When an O atom (bonded to 2 Ga and 1 Zn; 3.93 Å from the defect) at interstitial H (charge -1; as a hydroxyl; nearest metals Zn at 2.4 Å, Ga at 2.4 Å, Ga at 2.4 Å, Zn at 2.5 Å and Ga at 2.6 Å) in amorphous Ga-Zn oxide (Ga:Zn = 2:1) is calculated with HSE06 on r²SCAN geometries (remark: such values missed their lab check; a learned potential made the glass; metals trap two of the electrons; includes a lasting rearrangement of the glass), the C_Q(¹⁷O) is -5.45 MHz.

When an O atom (bonded to 4 Zn; 3.08 Å from the defect) at an O vacancy holding one H (charge -1; as H on metal; the missing O was bonded to 1 Ga and 3 Zn; nearest metals Zn at 1.6 Å, Zn at 2.2 Å, Zn at 2.2 Å, Ga at 2.3 Å and Zn at 3.3 Å) in amorphous gallium zinc oxide with an atomic Ga:Zn ratio of 1:5 is calculated with LAK on r²SCAN geometries (remark: such values missed their lab check; a learned potential made the glass; it may ionize in a larger cell; metals trap two of the electrons, and in HSE06 such forms are almost never as stable as charge +1), the C_Q(¹⁷O) is 2.22 MHz.

When an O atom (bonded to 1 In and 2 Ga at 1.89 to 2.20 Å) in amorphous In-Ga oxide (In:Ga = 1:2) (defect-free, quenched sample 3) is calculated with r²SCAN with semicore states (remark: such values missed their lab check; a learned potential made the glass), the C_Q(¹⁷O) is 4.63 MHz.

We ran r²SCAN on an O atom (bonded to 3 Ga and 1 Zn; to 2 Ga and 1 Zn without the defect; 3.65 Å from the defect) at an O vacancy holding two H (charge +2; as one H on metal and a hydroxyl; the missing O was bonded to 3 Ga; nearest metals Ga at 1.5 Å, Zn at 2.9 Å, Ga at 3.0 Å, Ga at 3.0 Å and Ga at 3.0 Å) in amorphous 1:4:1 indium-gallium-zinc oxide (remark: such values missed their lab check; a learned potential made the glass; includes a lasting rearrangement of the glass) and found that its C_Q(¹⁷O) is 3.95 MHz and its quadrupolar asymmetry parameter η_Q is 0.38.

When an O atom (bonded to 4 Zn; 2.97 Å from the defect) at an O vacancy holding one H (charge -1; as H on metal; the missing O was bonded to 1 In and 3 Zn; nearest metals Zn at 1.9 Å, Zn at 2.0 Å, Zn at 2.1 Å, In at 2.6 Å and Zn at 3.1 Å) in amorphous indium zinc oxide with an atomic In:Zn ratio of 1:5 is calculated with LAK on r²SCAN geometries (remark: such values missed their lab check; a learned potential made the glass; metals trap two of the electrons, and in HSE06 such forms are almost never as stable as charge +1), the C_Q(¹⁷O) is -1.82 MHz.

When an O atom (bonded to 3 Ga and 1 Zn; 2.90 Å from the defect) at an O vacancy holding two H (charge +2; as one H on metal and a hydroxyl; the missing O was bonded to 3 Ga; nearest metals Ga at 1.8 Å, Ga at 1.8 Å, Ga at 2.5 Å, Ga at 3.3 Å and Ga at 3.4 Å) in amorphous gallium zinc oxide with an atomic Ga:Zn ratio of 5:1 is calculated with HSE06 on r²SCAN geometries (remark: such values missed their lab check; a learned potential made the glass), the C_Q(¹⁷O) is -3.33 MHz.

When an O atom (bonded to 2 In and 1 Ga; 3.06 Å from the defect) at interstitial H (charge -1; as H on metal; nearest metals Ga at 1.6 Å, In at 2.3 Å, In at 2.9 Å, In at 3.5 Å and In at 3.6 Å) in amorphous indium gallium oxide with an atomic In:Ga ratio of 2:1 is calculated with LAK on r²SCAN geometries (remark: such values missed their lab check; a learned potential made the glass; usually not the lowest form at this charge; includes a lasting rearrangement of the glass), the C_Q(¹⁷O) is 5.01 MHz.

We ran LAK on r²SCAN geometries on an O atom (bonded to 1 In and 2 Ga; 2.70 Å from the defect) at interstitial H (charge -1; as a hydroxyl; nearest metals Ga at 2.6 Å, In at 2.7 Å, Ga at 2.8 Å, Ga at 3.1 Å and Ga at 3.2 Å) in amorphous indium gallium oxide with an atomic In:Ga ratio of 1:5 (remark: such values missed their lab check; a learned potential made the glass; metals trap two of the electrons, and in HSE06 such forms are almost never as stable as charge +1; includes a lasting rearrangement of the glass) and found that its C_Q(¹⁷O) is 5.11 MHz.

When an O atom (bonded to 2 In and 1 Zn; to 3 In and 1 Zn without the defect; 3.50 Å from the defect) at an O vacancy (charge +2; the missing O was bonded to 2 In and 2 Zn; nearest metals Zn at 2.2 Å, In at 2.3 Å, In at 2.5 Å, Zn at 2.5 Å and In at 3.4 Å) in amorphous 10:1:1 indium-gallium-zinc oxide is calculated with LAK on r²SCAN geometries (remark: such values missed their lab check; a learned potential made the glass), the C_Q(¹⁷O) is 3.64 MHz.

We ran LAK on r²SCAN geometries on an O atom (bonded to 1 In and 3 Ga; 4.00 Å from the defect) at interstitial H (charge -1; as H on metal; nearest metals Zn at 1.6 Å, Zn at 1.8 Å, Zn at 2.9 Å, In at 3.3 Å and Ga at 3.5 Å) in amorphous 1:2:1 indium-gallium-zinc oxide (remark: such values missed their lab check; a learned potential made the glass; usually not the lowest form at this charge; includes a lasting rearrangement of the glass) and found that its C_Q(¹⁷O) is 3.86 MHz.

We ran r²SCAN with semicore states on an O atom (bonded to 2 In and 2 Ga at 1.99 to 2.14 Å) in amorphous indium gallium oxide with an atomic In:Ga ratio of 3:1 (pristine structure from quench run 8) (remark: such values missed their lab check; a learned potential made the glass) and found that its C_Q(¹⁷O) is -0.89 MHz.

We ran r²SCAN on an O atom (bonded to 3 Ga; 3.72 Å from the defect) at an O vacancy holding one H (charge +1; as H on metal; the missing O was bonded to 2 Ga and 1 Zn; nearest metals Zn at 1.9 Å, Ga at 2.0 Å, Ga at 3.1 Å, Zn at 3.3 Å and Zn at 3.5 Å) in amorphous gallium zinc oxide with an atomic Ga:Zn ratio of 1:1 (remark: such values missed their lab check; a learned potential made the glass) and found that its C_Q(¹⁷O) is 4.58 MHz and its quadrupolar asymmetry parameter η_Q is 0.33.

We ran r²SCAN on an O atom (bonded to 2 In, 1 Ga and 1 Zn; 3.99 Å from the defect) at interstitial H (charge -1; as a hydroxyl; nearest metals Zn at 2.2 Å, In at 2.4 Å, In at 2.6 Å, Zn at 2.7 Å and Zn at 2.8 Å) in amorphous 2:1:3 indium-gallium-zinc oxide (remark: such values missed their lab check; a learned potential made the glass; it may ionize in a larger cell; metals trap two of the electrons, and in HSE06 such forms are almost never as stable as charge +1) and found that its C_Q(¹⁷O) is 2.47 MHz and its quadrupolar asymmetry parameter η_Q is 0.68.

When an O atom (bonded to 2 In, 1 Ga and 1 Zn; 3.03 Å from the defect) at interstitial H (charge +1; as a hydroxyl; nearest metals Zn at 2.4 Å, Zn at 2.5 Å, In at 2.6 Å, Ga at 2.6 Å and Ga at 2.8 Å) in amorphous In-Ga-Zn oxide (In:Ga:Zn = 4:1:1) is calculated with r²SCAN (remark: such values missed their lab check; a learned potential made the glass), the C_Q(¹⁷O) is 1.91 MHz and the quadrupolar asymmetry parameter η_Q is 0.81.

When an O atom (bonded to 1 In and 2 Ga; 3.66 Å from the defect) at interstitial H (charge +1; as a hydroxyl; nearest metals Zn at 2.3 Å, Ga at 2.6 Å, In at 2.6 Å, In at 2.7 Å and Ga at 2.9 Å) in amorphous 2:3:1 indium-gallium-zinc oxide is calculated with r²SCAN (remark: such values missed their lab check; a learned potential made the glass), the C_Q(¹⁷O) is 4.68 MHz and the quadrupolar asymmetry parameter η_Q is 0.39.

We ran r²SCAN with semicore states on an O atom (bonded to 2 In and 2 Zn at 1.98 to 2.21 Å) in amorphous In-Zn oxide (In:Zn = 2:1) (defect-free, quenched sample 5) (remark: such values missed their lab check; a learned potential made the glass) and found that its C_Q(¹⁷O) is 1.96 MHz.